Calculations on a Zn atom (neighbours O at 2.02, 2.04, 2.06, 2.18 and 2.19 Å; nearest metal In at 3.01 Å; 2.25 Å from the defect) at interstitial H (charge +1; as a hydroxyl; nearest metals Zn at 2.2 Å, In at 2.6 Å, Ga at 2.7 Å, In at 2.8 Å and Ga at 2.9 Å) in amorphous InGaZnO₄ with HSE06 ΔSCF on r2SCAN geometries (remark: not checked against measurements; a learned potential made the glass; without the cell's charged background, about 0.2 eV higher per unit of positive charge) yield a core-level Zn 2p binding-energy shift (relative to its element's mean in the defect-free film) of 0.43 eV. Calculations on a Zn atom (neighbours O at 1.92, 2.05 and 2.05 Å; H at 1.66 Å; nearest metal Zn at 2.72 Å; 1.66 Å from the defect) at an O vacancy holding one H (charge -1; as H on metal; the missing O was bonded to 1 In and 3 Zn; nearest metals Zn at 1.8 Å, Zn at 2.2 Å, In at 2.3 Å, Zn at 2.5 Å and Zn at 3.1 Å) in amorphous In-Zn oxide (In:Zn = 1:5) with r2SCAN ΔSCF (remark: not checked against measurements; a learned potential made the glass; it may ionize in a larger cell; metals trap two of the electrons, and in HSE06 such forms are almost never as stable as charge +1; without the cell's charged background, about 0.2 eV higher per unit of positive charge) yield a core-level Zn 2p binding-energy shift (relative to its element's mean in the defect-free film) of 0.39 eV. With r2SCAN ΔSCF, we obtain for a Zn atom (neighbours O at 1.92, 1.94, 1.97 and 2.03 Å; nearest metal Zn at 2.89 Å; 2.39 Å from the defect) at interstitial H (charge +1; as a hydroxyl; nearest metals Zn at 2.4 Å, Zn at 2.6 Å, In at 2.7 Å, In at 2.9 Å and Zn at 3.0 Å) in amorphous In-Ga-Zn-O (In:Ga:Zn = 5:1:6) (remark: not checked against measurements; a learned potential made the glass; without the cell's charged background, about 0.2 eV higher per unit of positive charge) a core-level Zn 2p binding-energy shift (relative to its element's mean in the defect-free film) of 0.10 eV. With r2SCAN ΔSCF, we obtain for a Zn atom (neighbours O at 1.95, 1.96, 2.05 and 2.18 Å; H at 1.83 Å; nearest metal Zn at 2.76 Å; 1.83 Å from the defect) at an O vacancy holding one H (charge -1; as H on metal; the missing O was bonded to 3 In and 1 Zn; nearest metals In at 1.7 Å, In at 2.3 Å, In at 2.5 Å, In at 2.5 Å and Zn at 3.5 Å) in amorphous indium zinc oxide with an atomic In:Zn ratio of 1:1 (remark: not checked against measurements; a learned potential made the glass; it may ionize in a larger cell; metals trap two of the electrons, and in HSE06 such forms are almost never as stable as charge +1; without the cell's charged background, about 0.2 eV higher per unit of positive charge) a core-level Zn 2p binding-energy shift (relative to its element's mean in the defect-free film) of -0.22 eV. Calculations on a Zn atom (bonded to 4 O at 1.87 to 2.27 Å; 0.8 Å into the amorphous InGaZnO4 from the interface) in a stack of amorphous SiO2 on amorphous InGaZnO4 (model 2) with r2SCAN ΔSCF on HSE06 geometries (remark: atoms' shifts narrowly missed their lab check; one small model of the interface) yield a core-level Zn 2p binding-energy shift (relative to the mean line inside the amorphous InGaZnO4) of 0.44 eV. With HSE06 ΔSCF on r2SCAN geometries, we obtain for a Zn atom (neighbours O at 1.93, 1.93 and 2.03 Å; H at 1.60 Å; nearest metal Zn at 2.62 Å; 1.6 Å from the defect) at an O vacancy holding one H (charge +1; as H on metal; the missing O was bonded to 2 In and 2 Zn; nearest metals Zn at 1.8 Å, Zn at 2.3 Å, In at 2.5 Å, In at 2.6 Å and Zn at 2.8 Å) in amorphous In-Zn oxide (In:Zn = 1:3) (remark: not checked against measurements; a learned potential made the glass; without the cell's charged background, about 0.2 eV higher per unit of positive charge) a core-level Zn 2p binding-energy shift (relative to its element's mean in the defect-free film) of 0.23 eV. Calculations on a Zn atom (neighbours O at 1.89, 1.93, 1.95 and 2.24 Å; nearest metal In at 2.99 Å) in amorphous In-Ga-Zn-O (In:Ga:Zn = 10:1:1) (defect-free, quenched sample 2) with HSE06 ΔSCF on r2SCAN geometries (remark: not checked against measurements; a learned potential made the glass) yield a core-level Zn 2p binding-energy shift (relative to its element's mean in the defect-free film) of 0.09 eV. Calculations on the nearest metal to an H on metal at an O vacancy holding two H (charge 0) in amorphous In-Ga-Zn-O (In:Ga:Zn = 1:1:4) with r2SCAN ΔSCF (remark: not checked against measurements; a learned potential made the glass; some sites include a lasting rearrangement of the glass) yield a core-level Zn 2p binding-energy shift (relative to its element's mean in the defect-free film, mean over 5 sites where that is Zn) of 0.20 eV, a core-level Zn 2p binding-energy shift (relative to its element's mean in the defect-free film, lowest of 5 sites where that is Zn) of -0.18 eV, a core-level Zn 2p binding-energy shift (relative to its element's mean in the defect-free film, highest of 5 sites where that is Zn) of 0.48 eV and a scatter (1σ) of the core-level Zn 2p binding-energy shift (over 5 sites where that is Zn) of 0.28 eV. Calculations on a Zn atom (neighbours O at 1.96, 1.98 and 2.06 Å; H at 1.67 Å; nearest metal In at 2.92 Å; 1.67 Å from the defect) at interstitial H (charge -1; as H on metal; nearest metals Zn at 1.7 Å, In at 1.8 Å, Ga at 2.8 Å, In at 3.2 Å and Zn at 3.2 Å) in amorphous In-Ga-Zn-O (In:Ga:Zn = 1:3:2) with r2SCAN ΔSCF (remark: not checked against measurements; a learned potential made the glass; the structure isn't a minimum in HSE06; usually not the lowest form at this charge; without the cell's charged background, about 0.2 eV higher per unit of positive charge) yield a core-level Zn 2p binding-energy shift (relative to its element's mean in the defect-free film) of 0.19 eV. With HSE06 ΔSCF on r2SCAN geometries, we obtain for a Zn atom (neighbours O at 1.93, 1.93, 1.97 and 2.00 Å; nearest metal Zn at 2.82 Å; 3.79 Å from the defect) at interstitial H (charge +1; as a hydroxyl; nearest metals Zn at 2.3 Å, Zn at 2.4 Å, Ga at 2.5 Å, In at 2.9 Å and In at 2.9 Å) in amorphous In-Ga-Zn-O (In:Ga:Zn = 2:1:3) (remark: not checked against measurements; a learned potential made the glass; without the cell's charged background, about 0.2 eV higher per unit of positive charge) a core-level Zn 2p binding-energy shift (relative to its element's mean in the defect-free film) of -0.03 eV. Calculations on a Zn atom (neighbours O at 1.98, 2.00 and 2.01 Å; H at 1.64 Å; nearest metal Zn at 2.96 Å; 1.64 Å from the defect) at interstitial H (charge -1; as H on metal; nearest metals Zn at 1.6 Å, In at 2.0 Å, In at 2.4 Å, Zn at 2.8 Å and Ga at 3.7 Å) in amorphous In-Ga-Zn-O (In:Ga:Zn = 2:1:1) with LAK ΔSCF on r2SCAN geometries (remark: not checked against measurements; a learned potential made the glass; usually not the lowest form at this charge; includes a lasting rearrangement of the glass; without the cell's charged background, about 0.2 eV higher per unit of positive charge) yield a core-level Zn 2p binding-energy shift (relative to its element's mean in the defect-free film) of 0.04 eV. Calculations on a Zn atom (neighbours O at 1.99, 2.03, 2.06, 2.12 and 2.18 Å; nearest metal Ga at 2.90 Å) in amorphous In-Ga-Zn oxide (In:Ga:Zn = 2:1:2) (defect-free, quenched sample 1) with HSE06 ΔSCF on r2SCAN geometries (remark: not checked against measurements; a learned potential made the glass) yield a core-level Zn 2p binding-energy shift (relative to its element's mean in the defect-free film) of -0.22 eV. With HSE06 ΔSCF on r2SCAN geometries, we obtain for a Zn atom (with a share of the trapped electrons; neighbours O at 1.92, 2.01 and 2.16 Å; nearest metal Ga at 2.39 Å; 2.51 Å from the defect) at interstitial H (charge -1; as a hydroxyl; nearest metals Ga at 2.4 Å, Zn at 2.5 Å, Zn at 2.5 Å, Zn at 2.6 Å and Zn at 3.0 Å) in amorphous gallium zinc oxide with an atomic Ga:Zn ratio of 1:5 (remark: not checked against measurements; a learned potential made the glass; it may ionize in a larger cell; metals trap two of the electrons, and in HSE06 such forms are almost never as stable as charge +1; includes a lasting rearrangement of the glass; without the cell's charged background, about 0.2 eV higher per unit of positive charge) a core-level Zn 2p binding-energy shift (relative to its element's mean in the defect-free film) of -0.35 eV. Calculations on a Zn atom (neighbours O at 1.87, 1.97, 2.03 and 2.05 Å; nearest metal Zn at 2.76 Å) in amorphous In-Ga-Zn-O (In:Ga:Zn = 4:2:3) (defect-free, quenched sample 2) with r2SCAN ΔSCF (remark: not checked against measurements; a learned potential made the glass) yield a core-level Zn 2p binding-energy shift (relative to its element's mean in the defect-free film) of 0.08 eV. With LAK ΔSCF on r2SCAN geometries, we obtain for a Zn atom (neighbours O at 1.97, 2.03 and 2.11 Å; H at 1.64 Å; nearest metal Zn at 2.77 Å; 1.64 Å from the defect) at interstitial H (charge -1; as H on metal; nearest metals Zn at 1.6 Å, Zn at 1.9 Å, Zn at 2.6 Å, Ga at 2.8 Å and Zn at 3.2 Å) in amorphous In-Ga-Zn-O (In:Ga:Zn = 1:1:2) (remark: not checked against measurements; a learned potential made the glass; usually not the lowest form at this charge; without the cell's charged background, about 0.2 eV higher per unit of positive charge) a core-level Zn 2p binding-energy shift (relative to its element's mean in the defect-free film) of 0.73 eV. With LAK ΔSCF on r2SCAN geometries, we obtain for a Zn atom (with a share of the trapped electrons; neighbours O at 1.97, 1.98 and 2.02 Å; nearest metal Zn at 2.34 Å; 3.72 Å from the defect) at interstitial H (charge -1; as a hydroxyl; nearest metals Zn at 2.4 Å, Zn at 2.5 Å, Ga at 2.8 Å, Ga at 2.9 Å and Zn at 2.9 Å) in amorphous In-Ga-Zn-O (In:Ga:Zn = 1:3:6) (remark: not checked against measurements; a learned potential made the glass; it may ionize in a larger cell; metals trap two of the electrons, and in HSE06 such forms are almost never as stable as charge +1; without the cell's charged background, about 0.2 eV higher per unit of positive charge) a core-level Zn 2p binding-energy shift (relative to its element's mean in the defect-free film) of -1.17 eV. Calculations on a Zn atom (neighbours O at 1.93, 1.94, 1.98 and 2.06 Å; nearest metal Ga at 3.06 Å; 2.32 Å from the defect) at interstitial H (charge +1; as a hydroxyl; nearest metals Zn at 2.3 Å, Ga at 2.4 Å, Zn at 2.6 Å, Zn at 2.8 Å and Ga at 3.1 Å) in amorphous Ga-Zn oxide (Ga:Zn = 2:1) with r2SCAN ΔSCF (remark: not checked against measurements; a learned potential made the glass; without the cell's charged background, about 0.2 eV higher per unit of positive charge) yield a core-level Zn 2p binding-energy shift (relative to its element's mean in the defect-free film) of 0.32 eV. Calculations on a Zn atom (bonded to 5 O at 1.95 to 2.26 Å; 4.8 Å into the amorphous In3GaZn2O8 from the interface) in a stack of amorphous Al2O3 on amorphous In3GaZn2O8 with HSE06 ΔSCF (remark: atoms' shifts narrowly missed their lab check; one small model of the interface) yield a core-level Zn 2p binding-energy shift (relative to the mean line inside the amorphous In3GaZn2O8) of 0.24 eV. Calculations on the metal atom (of those within 4 Å) whose 1s level changes most at an O vacancy (charge +2) in amorphous In-Ga-Zn-O (In:Ga:Zn = 3:1:2) with HSE06 ΔSCF on r2SCAN geometries (remark: not checked against measurements; a learned potential made the glass; without the cell's charged background, about 0.2 eV higher per unit of positive charge; some sites include a lasting rearrangement of the glass) yield a core-level Zn 2p binding-energy shift (relative to its element's mean in the defect-free film, lowest of 9 sites where that is Zn) of 0.40 eV, a core-level Zn 2p binding-energy shift (relative to its element's mean in the defect-free film, highest of 9 sites where that is Zn) of 1.01 eV, a core-level Zn 2p binding-energy shift (relative to its element's mean in the defect-free film, mean over the 5 sites where it's bonded to 3 O) of 0.76 eV and a core-level Zn 2p binding-energy shift (relative to its element's mean in the defect-free film, mean over the 4 sites where it's bonded to 4 O) of 0.49 eV. Calculations on a Zn atom (neighbours O at 1.92, 1.95 and 1.99 Å; H at 1.73 Å; nearest metal Zn at 2.98 Å; 1.73 Å from the defect) at an O vacancy holding one H (charge -1; as H on metal; the missing O was bonded to 1 In, 2 Ga and 1 Zn; nearest metals Zn at 1.8 Å, In at 2.2 Å, Ga at 2.4 Å, Ga at 3.1 Å and Zn at 3.4 Å) in amorphous In-Ga-Zn-O (In:Ga:Zn = 1:2:1) with r2SCAN ΔSCF (remark: not checked against measurements; a learned potential made the glass; it may ionize in a larger cell; metals trap two of the electrons, and in HSE06 such forms are almost never as stable as charge +1; without the cell's charged background, about 0.2 eV higher per unit of positive charge) yield a core-level Zn 2p binding-energy shift (relative to its element's mean in the defect-free film) of 0.02 eV. Calculations on a Zn atom (neighbours O at 1.96, 2.04 and 2.35 Å; H at 1.60 Å; nearest metal Ga at 2.64 Å; 1.6 Å from the defect) at an O vacancy holding one H (charge -1; as H on metal; the missing O was bonded to 1 Ga and 3 Zn; nearest metals Ga at 1.5 Å, Zn at 1.7 Å, Zn at 1.8 Å, Zn at 2.0 Å and Ga at 3.3 Å) in amorphous gallium zinc oxide with an atomic Ga:Zn ratio of 1:1 with HSE06 ΔSCF on r2SCAN geometries (remark: not checked against measurements; a learned potential made the glass; metals trap two of the electrons, and in HSE06 such forms are almost never as stable as charge +1; without the cell's charged background, about 0.2 eV higher per unit of positive charge) yield a core-level Zn 2p binding-energy shift (relative to its element's mean in the defect-free film) of 0.53 eV.